DFT results

SrCaI4 (space group P2/m), -2% biaxial strain in the (100) plane / r2SCAN+D3(BJ) / strain energy: 3.495 meV/atom / mean in-plane stress σ∥ (positive = tensile): -0.667 GPa
InAl2NAs2 (space group Imm2), biaxially strained by -2.25% in the (100) plane, cell otherwise fixed / PET-OMat-S (machine-learned potential) / strain energy: 13.10 meV/atom / mean in-plane stress σ∥ (positive = tensile): -4.800 GPa
Ga3PAs2 (space group I-4m2), biaxial ε∥ = -1.2%, (001) plane / WC / strain energy: 2.472 meV/atom / mean in-plane stress σ∥ (positive = tensile): -1.506 GPa
Be3Zn2SeTe4 (space group R3m), -0.75% strain applied along the [11-20] axis / SG4 / strain energy: 0.381 meV/atom / tension-positive uniaxial stress: -0.662 GPa
cubic antiperovskite Sr3NSb, biaxial ε∥ = -1%, (001) plane / SevenNet-l3i5 (machine-learned potential) / strain energy: 1.756 meV/atom / mean in-plane stress σ∥ (positive = tensile): -1.006 GPa
TaVIr2O8 (space group Immm), +1% biaxial strain in the (001) plane / PET-OMat-S (machine-learned potential) / strain energy: 3.799 meV/atom / mean in-plane stress σ∥ (positive = tensile): 5.276 GPa
CdZnSi2As4 (space group I-4), biaxial ε∥ = -1%, (100) plane / DFT-PBEsol / strain energy: 1.508 meV/atom / mean in-plane stress σ∥ (positive = tensile): -1.087 GPa
Sc2ZnGeO6 (space group R3), under +3.6% shear between [11-20] and [1-100] / rigid-ion Morse (force field) / strain energy: 4.382 meV/atom / τ_shear: 3.615 GPa
Rb2KTeH (space group P4/mmm), +2% uniaxial strain along [100] / WC / strain energy: 1.173 meV/atom / tension-positive uniaxial stress: 0.616 GPa
thortveitite (Sc2Si2O7) (space group C2/m), biaxially strained by +3% in the (100) plane, cell otherwise fixed / DFT-r2SCAN / strain energy: 23.38 meV/atom / mean in-plane stress σ∥ (positive = tensile): 10.30 GPa
BaSrTe2 (space group P4/mmm), +2% uniaxial strain along [001] / DFT-PBEsol / strain energy: 3.486 meV/atom / tension-positive uniaxial stress: 1.408 GPa
Ga4AlBN6 (space group R3), -1% strain applied along the [0001] axis / MACE-MPA-0 (machine-learned potential) / strain energy: 0.917 meV/atom / tension-positive uniaxial stress: -2.833 GPa
GaAlP2 (space group P-4m2), +1.5% strain applied along the [100] axis / PBEsol+D3(BJ) / strain energy: 1.738 meV/atom / tension-positive uniaxial stress: 1.877 GPa
Mg2Cd3S5 (space group R3m), biaxial ε∥ = +1.5%, (0001) plane / MS1 / strain energy: 3.292 meV/atom / mean in-plane stress σ∥ (positive = tensile): 1.547 GPa
In4AsSb3 (space group Pmm2), +2% biaxial strain in the (001) plane, other dimensions held / DFT-PBEsol / strain energy: 7.802 meV/atom / mean in-plane stress σ∥ (positive = tensile): 1.800 GPa
wurtzite ZnS (space group P63mc), -0.8% strain applied along the [11-20] axis / optB88-vdW / strain energy: 0.379 meV/atom / tension-positive uniaxial stress: -0.788 GPa
YCo2P2 (space group I4/mmm), biaxial ε∥ = -2.4%, (100) plane / SevenNet-l3i5 (machine-learned potential) / strain energy: 15.45 meV/atom / mean in-plane stress σ∥ (positive = tensile): -7.877 GPa
ZrRhBi (space group F-43m), biaxial ε∥ = -1%, (001) plane / MACE-MPA-0+D3(BJ) (machine-learned potential) / strain energy: 3.083 meV/atom / mean in-plane stress σ∥ (positive = tensile): -2.304 GPa
CdZnSe2 (space group R3m), biaxial ε∥ = -2%, (0001) plane / DFT-r2SCAN / strain energy: 7.002 meV/atom / mean in-plane stress σ∥ (positive = tensile): -2.107 GPa
27R-SiC (space group R3m), biaxial ε∥ = +1.6%, (0001) plane / DFT-r2SCAN / strain energy: 9.945 meV/atom / mean in-plane stress σ∥ (positive = tensile): 9.338 GPa
AgCuCdSnSeS3 (space group P1), -1.5% biaxial strain in the (010) plane / DFT (LDA) / strain energy: 2.266 meV/atom / mean in-plane stress σ∥ (positive = tensile): -1.077 GPa
9R-BaRuO3 (space group R-3m), -2.4% strain applied along the [11-20] axis / DFT-HSE06 / strain energy: 3.661 meV/atom / tension-positive uniaxial stress: -3.534 GPa
AlB2N3 (space group P63mc), -0.5% biaxial strain in the (0001) plane / PET-OMat-S (machine-learned potential) / strain energy: 0.802 meV/atom / mean in-plane stress σ∥ (positive = tensile): -3.463 GPa
CuAu-ordered GaAlAs2 (space group P-4m2), biaxial ε∥ = -1.5%, (100) plane / GFN1-xTB (tight binding) / strain energy: 3.706 meV/atom / mean in-plane stress σ∥ (positive = tensile): -1.748 GPa